DFT results

- host-atom diffusion along the Σ9 (221)[1-10] symmetric tilt CSL boundary in Cu (fcc): RPBE (remark: the same calculation in r2SCAN missed its lab check) Em^vac along [1-10] for Cu 0.22 eV, Em^vac along [11-4] for Cu 0.22 eV, Em of the Cu self-interstitial along [1-10] 0.20 eV, Em of the Cu self-interstitial along [11-4] 0.34 eV